monoclinic HfO2 (space group P21/c), Ca on Hf's site next to N on O's site, charge +1, spin 1, on the O site with 3 Hf at a mean 2.08 Å, about C1 symmetry / DD-PBE0 on HSE06 geometries (remark: such values missed their lab check; not corrected for spin contamination) / spin-spin contribution to the zero-field splitting D 36902 MHz / magnitude of the transverse zero-field splitting from dipolar spin-spin coupling alone 172 MHz
a-SiOₓ with x = 1.75 and one extra Ga atom, charge state +1, averaged over cells / r2SCAN meta-GGA (remark: the glass is a bond-switching model) / total magnetisation at the diffusion saddle point 0.0 μ_B / Ga nearest-neighbor distance at the top of the migration barrier 2.35 Å / deformation energy of the glass at the diffusion transition state 0.51 eV